Calculated properties

neutral aqueous hydrolysis of Si(OH)2F–OSiH3 (a cluster mimicking SiO2) at the Si–O bond, etchant at 1 mol/L, no additional explicit waters, associative path; DLPNO-CCSD(T)/CBS//B3LYP-D4 plus ωB97M-V/SMD solvation (remark: this method missed its lab check); ΔG‡ at 25 °C (maximum rise in G from the reactants or any prior minimum) 135.9 kJ mol⁻¹; common logarithm of the transition-state theory (TST) rate per bond per second in pure water at 25 °C -11.0
hydroxylated α-Al2O3(0001) (15.3 bridging OH/nm²), surface O atom (bonded to H and 2 Al, and to Ga of the adsorbate; donating an H bond to O; 0.1 Å above the adsorbate-free surface's top heavy atom) beside intact adsorbed Ga(NMe2)3, θ = 0.73 nm⁻²; r2SCAN ΔSCF on r2SCAN+rVV10 geometries (remark: its lab check passed, but had no case like this); O 1s BE (vs. E_vac of the adsorbate-free surface, one-point calibration to experiment) 536.17 eV; XPS chemical shift of O 1s from the substrate component 1.93 eV; initial-state component of the O 1s binding energy shift with respect to the substrate line 1.74 eV; final-state contribution to the O 1s core-level shift relative to the substrate peak 0.19 eV
β-Si3N4 (0001) with surface densities of 6.0 nm⁻² for NH2 and 6.0 nm⁻² for NH, N atom (in a molecule with no bond to the surface; bonded to 2 C and Si; accepting an H bond from N; one of 2 alike) of intact adsorbed SiH2(NEt2)2, θ = 0.67 nm⁻²; r2SCAN on r2SCAN+rVV10 geometries; ground-state partial charge on N from Bader analysis -1.56 e; final-state partial charge on N from Bader analysis, including the charge of the core hole -1.34 e; change in adsorbate Bader electron population from the ground state to the core-hole state (overestimates electron transfer) 0.06; spread of the N 1s initial-state shifts across like atoms (highest minus lowest) 0.06 eV
α-PbO2-type TiO2 with 1 Pb for Ti and 2 F for O in 16 formula units, lowest arrangement found, stress-free, space group P1; HSE06 on r2SCAN+rVV10 geometries (remark: not checked against measurements; the α-PbO2-type cell is partly reconstructed; the α-PbO2-type cell's phonons weren't tested); calculated bandgap 2.64 eV
an O vacancy with added Cl near the interface of amorphous SiO2 on β-Ga2O3(-201), 1.0 Å into the β-Ga2O3 from interface 1; HSE06 (remark: one site in one model); total spin moment in charge state 0 1 Bohr magnetons; closest-neighbor bond length of the Cl atom, to Ga, charge state 0 2.257 Å; IAO partial charge on Cl (charge state 0) -0.05 e; largest Hirshfeld atomic magnetic moment, on Ga, in charge state 0 0.52 Bohr magnetons
C on N's site with added H near the interface of Al2O3 on GaN(0001), distance from interface 1 1.5 Å, within GaN, (0001) Ga-face in contact with Al2O3; TASK (remark: one site in one model; a metastable level in HSE06; its depth differs with its charge; the same calculation in HSE06 missed its lab check); +1/0 CTL relative to the GaN VBM 0.00 eV
wurtzite-type ZnO(0001) capacitor with Ta-terminated TaC(111) electrodes at zero bias, 8 cation planes thick, rock-salt TaC strained to fit the film, single domain, planes counted from the interface that the polarization points away from; r2SCAN+rVV10 (remark: not checked against measurements; an interface reacted); out-of-plane polar cation–anion displacement δz in cation plane 7 0.75 Å; out-of-plane polar cation–anion displacement δz in cation plane 8 -2.00 Å
amorphous In-Zn oxide (In:Zn = 2:1), In atom (bonded to 5 O; 3.90 Å from the defect) at interstitial H (charge +1; as a hydroxyl; nearest metals Zn at 2.3 Å, In at 2.6 Å, In at 2.7 Å, In at 2.8 Å and In at 3.0 Å); r2SCAN (remark: such values missed their lab check, which had only other elements; a learned potential made the glass); ¹¹⁵In quadrupolar coupling constant C_Q 201 MHz; asymmetry parameter of the nuclear quadrupole interaction 0.73
adsorbed NiCl2 on Si-terminated NiSi2(111) carrying 8.7 pre-adsorbed Cl per nm², in-plane cell area 1.15 nm²; r2SCAN+rVV10//rev-vdW-DF2 (remark: the same calculation in rev-vdW-DF2 missed its lab check on clean surfaces; the surface itself rearranges; it may split as it lands); ΔΔE_ads vs. clean surface (positive = weaker binding) 2.38 eV
adsorbed CH2 on the ruthenium (0001) surface already bearing 1.9 methylcyclopentadienyl groups per square nanometer, in-plane cell area 1.59 nm²; r2SCAN+rVV10//rev-vdW-DF2 (remark: the same calculation in rev-vdW-DF2 missed its lab check on clean surfaces); formation energy relative to CH4(g) and H2(g) 0.49 eV
H:Si(110) surface, neutral Ga atom on Si's site, in-plane supercell area of 1.25 nm²; HSE06-D3(BJ)//r2SCAN+rVV10 (remark: its electronic state is in doubt; its k-points omit Γ, so the gap may be too wide); calculated Eg,slab (surface states included), Ga in the outermost atomic layer 0.14 eV; E_HOMO − E_vac of the slab with Ga in the top atomic layer -5.56 eV; LUMO of the slab with Ga in the top atomic layer vs. vacuum -5.42 eV; calculated E_gap (slab with surface states), Ga in the second atomic layer 0.14 eV; highest occupied level of the slab with Ga in the second atomic layer, relative to vacuum -5.39 eV; lowest unoccupied state of the slab with Ga in the second layer from the surface, relative to E_vac -5.24 eV
elementary step PH3* + * → PH2* + H* on Cu(111); harmonic transition-state theory on optB88-vdW//rev-vdW-DF2 (remark: the same calculation in rev-vdW-DF2 missed its lab check on barriers); log10 k_fwd (s⁻¹) at 200 °C 5.8; log10 k_fwd (s⁻¹) at 300 °C 7.0; log10 k_fwd (s⁻¹) at 400 °C 7.8; common logarithm of the rate constant of the back reaction in s⁻¹ per site, at 300 °C and unit coverages 6.9; log10 of the reaction probability per gas-surface collision at 300 °C -1.7